Calculated properties

According to PBEsol on HSE06 geometries, an Y–Sc defect pair (YZr–ScHf) in HfZrO₄ (HZO) (Pc) (polar orthorhombic phase, Hf and Zr in alternate (001) planes, charge -1, spin 1/2, about C1 symmetry, nucleus: Hf with 7 O at 2.04 to 2.22 Å, 2.17 Å from the atom with the most spin) (remark: this charge is never the stable one; the isotropic part lacks core polarization) has a ¹⁷⁷Hf isotropic hyperfine parameter a_iso of -14.9 MHz and a dipolar ¹⁷⁷Hf hyperfine coupling constant T (A∥ = a_iso + 2T) of -0.37 MHz.
According to r2SCAN on HSE06 geometries, a F–Ba defect pair (FO–BaHf) in monoclinic hafnia (P2₁/c) (charge 0, spin 1/2, on the O site with 3 Hf at a mean 2.08 Å, about C1 symmetry, nucleus: Hf with 8 O at 2.04 to 2.88 Å, 2.16 Å from the atom with the most spin) (remark: this charge is never the stable one; the isotropic part lacks core polarization) has a ¹⁷⁷Hf isotropic hyperfine parameter a_iso of -9.96 MHz and a dipolar ¹⁷⁷Hf hyperfine coupling constant T (A∥ = a_iso + 2T) of -0.54 MHz.
According to PBEsol on HSE06 geometries, Hf on Al's site next to N on O's site in θ-Al2O3 (C2/m) (charge -1, spin 1/2, on the Al site with 6 O at a mean 1.93 Å and the O site with 4 Al at a mean 1.93 Å, about Cs symmetry, nucleus: Hf with 1 N at 2.02 Å and 5 O at 2.04 to 2.29 Å, part of the defect and with the most spin) (remark: hardly checked against measurements for such a metal; the orbital term is left out, and may be large; the isotropic part lacks core polarization) has a ¹⁷⁷Hf isotropic hyperfine parameter a_iso of 206 MHz and a dipolar ¹⁷⁷Hf hyperfine coupling constant T (A∥ = a_iso + 2T) of 9.86 MHz.
According to r2SCAN on HSE06 geometries, a Hf–Ge defect pair (HfZr–GeZr) in m-zirconium dioxide (charge +1, spin 1/2, about C1 symmetry, nucleus: Hf with 7 O at 2.02 to 2.26 Å, part of the defect, 2.13 Å from the atom with the most spin) (remark: the isotropic part lacks core polarization) has a ¹⁷⁷Hf isotropic hyperfine parameter a_iso of -19.8 MHz and a dipolar ¹⁷⁷Hf hyperfine coupling constant T (A∥ = a_iso + 2T) of -0.68 MHz.
According to HSE06, Si on Hf's site next to a vacancy of Hf in HfSiO4 (I41/amd) (charge -1, spin 1/2, about C1 symmetry, nucleus: Hf with 8 O at 2.10 to 2.26 Å, 4.55 Å from the atom with the most spin) (remark: the isotropic part lacks core polarization) has a ¹⁷⁷Hf isotropic hyperfine parameter a_iso of -1.33 MHz and a dipolar ¹⁷⁷Hf hyperfine coupling constant T (A∥ = a_iso + 2T) of -0.05 MHz.